DFT-PBEsol gives Sn5S8Se2 (space group P-3m1) (remark: doubtful: it includes the strain energy of another functional's geometry) a formation energy of -0.4 eV/atom. MACE-MPA-0 (machine-learned potential) gives SrMn2SbBi (space group P3m1) a formation energy of -0.2 eV/atom. DFT (r2SCAN) predicts that hexagonal GeSb4Te7 (space group P-3m1) (remark: doubtful: it includes the strain energy of another functional's geometry) has a formation energy of -0.1 eV/atom. In experiments on it, the formation enthalpy is -135.32 kJ/mol, or -0.11687 eV/atom (layered tetradymite-like, 298 K, silver-saturated, extrapolated from 455-505 K, EMF of galvanic cells). rev-vdW-DF2 predicts that Mo3SnTe8 (space group No. 187) has a formation energy of -0.2 eV/atom. rSCAN gives Fe2Co2Mn (space group No. 107) (remark: doubtful: it includes the strain energy of another functional's geometry) a formation energy of 0.5 eV/atom. DFT-PBE predicts that AlNO4 (space group No. 154) has a formation energy of -0.9 eV/atom. DFT (LDA) predicts that MgHg2N2 (space group No. 140) (remark: doubtful: it includes the strain energy of another functional's geometry) has a formation energy of 1.0 eV/atom. DFT (LDA) predicts that Nb5As6 (space group No. 193) (remark: doubtful: it includes the strain energy of another functional's geometry) has a formation energy of -0.4 eV/atom. DFT (LDA) predicts that ordered Mg0.5Zn0.5O (space group No. 6) has a formation energy of -2.4 eV/atom. DFT-PBEsol gives HfSn (space group Pm-3m) a formation energy of -0.2 eV/atom. optB88-vdW predicts that In3P2As (space group No. 119) (remark: doubtful: it includes the strain energy of another functional's geometry) has a formation energy of -0.2 eV/atom. PET-MAD-S 1.6 (machine-learned potential) predicts that ordered Hf0.25Zr0.75N (space group No. 123) has a formation energy of -2.0 eV/atom. SevenNet-0 (machine-learned potential) gives HfZrCu6B (space group No. 99) a formation energy of -0.1 eV/atom. DFT (r2SCAN) gives RuCoSi2 (space group P4/mmm) (remark: doubtful: it includes the strain energy of another functional's geometry) a formation energy of -0.4 eV/atom. PET-OMAD-S (machine-learned potential) predicts that Hf3Si3N8 (space group No. 159) has a formation energy of -1.3 eV/atom. MACE-MPA-0 (machine-learned potential) gives ordered Sn0.5Si0.5O2 (space group No. 14) a formation energy of -2.2 eV/atom. PET-MAD-S 1.6 (machine-learned potential) predicts that Cs2TiF6 (space group P-3m1) has a formation energy of -3.6 eV/atom. DFT-PBEsol gives Rb2SnI6 (space group Fm-3m) a formation energy of -1.1 eV/atom. LAK gives η-AuSn4 (space group No. 68) (remark: doubtful: it includes the strain energy of another functional's geometry) a formation energy of 0.2 eV/atom. When AuSn4 (η, Aea2) is measured, the formation enthalpy is -38.7 kJ/mol, or -0.0802 eV/atom (273 K). DFT (LDA) predicts that Ag2NiSn (space group F-43m) has a formation energy of 0.0 eV/atom. DFT-PBEsol gives PtGaAl (space group R-3m) a formation energy of -0.7 eV/atom. PBE+U predicts that Eu3Pt7B2 (space group No. 166) has a formation energy of -0.8 eV/atom. revPBE predicts that HfGeSi4N8 (space group F-43m) (remark: doubtful: it includes the strain energy of another functional's geometry) has a formation energy of -0.8 eV/atom. SevenNet-0 (machine-learned potential) predicts that SnMoSe4 (space group No. 10) (remark: doubtful: it includes the strain energy of another functional's geometry) has a formation energy of -0.4 eV/atom.